DFT results

a test of r2SCAN+U's magnetic order (no splitting calculated) gives orthorhombic Cr2O3H3Cl3 [Fdd2] (remark: not an altermagnet, but too close in energy to one to be ranked) a mean altermagnetic splitting in HSE06 of 0.000 eV.

r2SCAN+rVV10 gives rhombohedral Mo2Au2CoTe5 [R-3m] a formation energy of 0.1 eV/atom.

r2SCAN meta-GGA predicts that Cr7Ge [Im-3m] has a largest atomic moment of 2.66 μB, a magnetisation of 0.24 T and a size of the spin polarisation at Fermi level of 50 %.

r2SCAN meta-GGA gives hexagonal Mo3Y2N6 [P63/mcm] a formation energy of -1.2 eV/atom.

r2SCAN+rVV10 predicts that orthorhombic HfInSbS5 [Pnma] has a computed least direct gap of 1.30 eV.

r2SCAN meta-GGA predicts that FeIn2Si [P21/m] (no spin) has a formation energy of -0.1 eV/atom.

r2SCAN+rVV10 gives monoclinic FeLa2Te4 [C2] a formation energy of -1.2 eV/atom.

r2SCAN meta-GGA predicts that the tetragonal ReSr2O4(102) surface [P4/n] has a surface energy of 0.8 J/m2.